Calculated properties

formula; space group; case; functional; remark; result
InSb; -; (110) surface slab, about 11 Å thick, with bismuth in place of the outermost antimony; DFT-LDA; -; electron affinity 3.95 eV
TaAsCl; R3m; 2D sheet, N = 3 layers; r2SCAN meta-GGA; doubtful; work function 5.12 eV
GaAlO3; R-3; (11-20) surface, 4.9 Å film; PW91; -; ionization potential 6.87 eV
YSc2Ga2N5; R-3m; neutral H interstitial, 30-atom cell, from the pure elements; SevenNet-0 (machine-learned potential); -; formation energy 0.49 eV
TiTaRu₂; P4/mmm; V_{Ta}⁰, 32-atom supercell; DFT (PBE); -; "mean outward shift of the defect site's first shell of neighbours -0.014 Å; largest shift of a host atom 0.104 Å"
Na₄Br₃Cl; Pm3̄m; -; PET-OMAD-S (machine-learned potential); -; energy of mixing from NaCl and NaBr in the Fm-3m structure 7.926 meV/atom
MgZnSe₂; P3m1; (112̄0) surface, 6.1 Å thick; HSE06@PBE; -; computed band gap 3.46 eV
Al₄PAsSb₂; Cm; (010) surface, 4.1 Å thick; DFT (PBEsol); -; electron affinity 3.77 eV
PbTi₄P₆O₂₄; R3̄; V_{Ti}⁰ (site 2 of 2), 35-atom supercell; DFT (PBEsol); -; "net spin moment of the cell 3.999 μB; largest spin moment on one atom 0.476 μB"
NiB; Cmcm; Cu_{Ni}, with 25% copper; DFT (PBE); -; density of states within about 0.4 eV of the Fermi level 0.389 states/eV per atom
GaB₃P₄; P4̄3m; -; DFT-LDA; doubtful: it includes the strain energy of another functional's geometry; formation energy -0.23 eV/atom
Na₄ZrCO₆; C2; (100) surface, 14.0 Å thick; DFT (PBE); -; electron affinity 1.54 eV
InAlP₂; R3m; V_{Al}⁰ (site 3 of 4), pure-element reservoirs, 48-atom supercell; PBE+D3(BJ); doubtful: it includes the strain energy of another functional's geometry; formation energy 5.06 eV
CdCl₂; Pnnm; (001) surface, 9.7 Å thick; DFT-LDA; -; electron affinity 5.36 eV
RuNiCu; I4mm; (110) surface, 9.1 Å thick; r2SCAN meta-GGA; -; density of states within about 0.2 eV of the Fermi level 1.349 states/eV per atom
SrAuAs; Cmcm; Sn_{As}, +3% biaxial strain in the (101̄0) plane (indexed on the ordered cell), 1 in 8; DFT (PBE); -; computed gap between filled and empty levels 0.000 eV
CdHgS2; P3m1; (11-20) surface, 6.3 Å film; DFT-LDA; -; computed smallest direct gap 1.788 eV
In₃PAsSb; Cm; (010) surface, 4.4 Å thick; r2SCAN meta-GGA; -; ionization potential 5.30 eV
Ba₂ZrTiO₆; Fm3̄m; V_{O}⁰, pure-element reservoirs, 40-atom supercell; MACE-MPA-0 (machine-learned potential); -; formation energy 5.18 eV
monoclinic HfO₂; P2₁/c; (010) surface, 7.8 Å thick; DFT (PBEsol); -; surface energy 2.74 J/m2
K4IrO4; I4/m; -; MACE-MPA-0+D3(BJ) (machine-learned potential); -; bulk modulus 37 GPa
white tin (Sn); -; (100) surface, 11.6 Å thick; DFT-LDA; -; "mean distance to the nearest neighbour 2.935 Å; distance between the film's outermost nuclei 8.681 Å; shortest distance between two atoms 2.935 Å"
MoReS₂Te₂; Imm2; (110) surface, 10.2 Å thick; rev-vdW-DF2; doubtful: it includes the strain energy of another functional's geometry; surface energy 0.68 J/m2
SnSi2O6; C2; -; DFT (PBEsol); -; "lattice constant a 9.198 Å; lattice constant b 4.871 Å; lattice constant c 5.688 Å"